At the DFT-PBEsol level, ZrTiZn₂Si₄ [P4mm, tetragonal] shows a K_0 of 128 GPa.

According to PET-OMAD-S (machine-learned potential), Ba₂IrCu [R3m, rhombohedral] (under 1 GPa) (remark: without LO-TO splitting) has an ω_max(Γ) of 205 cm-1.

According to M05-2X, TeS2 [C2] (+4.5% shear strain between [001] and [010]) has a theoretical band-gap energy of 4.3 eV.

According to DFT-r2SCAN, BaSb2O6 [Pbam] has a formation energy per atom of -2.0 eV per atom.

At the vdW-DF3-opt1 level, Li2TlI3 [P-4m2] (at 2 GPa) shows a mean atomic volume of 30 Å^3/atom.

At the DFT-PBEsol level, Ba₃CaAu [Pm3̄m, cubic] shows a K_0 of 18 GPa.

At the DFT-HSE06 level, Cs2NaInH6 [Fm-3m] shows a theoretical band-gap energy of 2.2 eV.

At the PET-OMat-S (machine-learned potential) level, MoPt₂ [Immm, orthorhombic] (+1.6% (100) biaxial strain, out-of-plane dimension fixed) shows a min. optical phonon freq. at Γ (imag. as negative) of 91.94 cm-1.

At the r²SCAN+rVV10 level, Sr4Te2Br3Cl [Cm] shows a mixing energy relative to Sr₂TeBr₂ and Sr₂TeCl₂ in the P3̄m1 structure of 3.518 meV per atom.

According to MS1, SnCdSeTe [P4mm, tetragonal] has a mean atomic volume of 28 Å^3/atom.

According to PET-OMAD-S (machine-learned potential), InAl₃GaPAs₄ [Cm, monoclinic] has a Voigt–Reuss–Hill shear modulus of 34.29 GPa, a Hill Young's modulus E_H of 87.74 GPa, a maximum phonon frequency at Γ (simulation cell) of 408.1 cm-1, a mixing energy relative to InAl₄PAs₄ and InGa₄PAs₄ in the Cm structure of -0.691 meV per atom, a Poisson's ratio (Voigt–Reuss–Hill average) of 0.280 and an empirically predicted hardness H_V of 5.178 GPa.

According to PBEsol on HSE06 bands + SOC, Sr₂SbH [P4/nmm, tetragonal] has a one-third of the trace of the electron mobility tensor at 300 K of 67.02 cm2/V·s, a μ_e,ab (300 K) of 59.03 cm2/V·s, a c-axis electron mobility at 300 K of 82.99 cm2/V·s, an orientation-averaged mobility of holes at 300 K of 43.36 cm2/V·s, a μ_h in the basal plane at 300 K of 46.77 cm2/V·s and a hole mobility along the c axis at 300 K of 36.53 cm2/V·s.

According to DFT (LDA), CGe₂Si₅ [I4̄2m, tetragonal] (under +1.5% shear between [110] and [001]) has an E(ε) − E(0) of 1.146 meV per atom and a τ of 1.431 GPa.

According to PET-OMAD-S (machine-learned potential), ordered CdS₀.₆Te₀.₄ [C2, monoclinic] has a mean atomic volume of 28 Å^3/atom.

At the DFT-r2SCAN level, LaIrCoO₆ [P312, trigonal] shows a min. optical phonon freq. at Γ (imag. as negative) of 104.5 cm-1.

According to DFT-HSE06, Ba₃Au₂Hg₂As₄ [P3̄m1, trigonal] has a formation energy per atom of -0.8 eV per atom.